First-principles data

crystal	system	method	remark	result
interfacial Ru in the Rh(111)/N-TaN(0001) coincidence interface (N-terminated TaN, WC structure type)	one impurity atom per 1.00 nm², near-coincidence match of 16:13 surface cells, in-plane rotation 13.9°, misfit accommodated by straining TaN 1.5% and 1.5%	r2SCAN	not checked against measurements; an idealized interface, with no sites tried inside the TaN; the host has moments that may be an artifact; the fracture surfaces are metastable	solute free-surface segregation energy, TaN fracture surface vs bulk Rh substitutional site (negative if favourable) 0.91 eV
Ni at the coincidence interface of Rh(111) with N-terminated TiN(111)	one solute atom per 1.00 nm², matched at 16:13 surface cells, rotated by 13.9°, TiN strained by -0.4% and -0.4%	r2SCAN	not checked against measurements; an idealized interface, with no sites tried inside the TiN; the host has moments that may be an artifact	solute free-surface segregation energy, TiN fracture surface vs bulk Rh substitutional site (negative if favourable) -0.28 eV